First-principles data

HSE06 on r²SCAN geometries gives an H atom (neighbours In at 1.69 Å (which has 4 O); nearest O at 2.56 and 2.70 Å; H at 2.24 Å) at an O vacancy holding two H (charge 0; as two H on metals; the missing O was bonded to 2 In and 1 Ga; nearest metals In at 2.0 Å, Ga at 2.0 Å, In at 2.9 Å, Ga at 3.6 Å and Ga at 3.9 Å) in amorphous InGaZnO4 (remark: such values missed their lab check, which had only other elements; a learned potential made the glass; includes a lasting rearrangement of the glass) a ²H C_Q of 0.065 MHz and an EFG asymmetry parameter η of 0.04.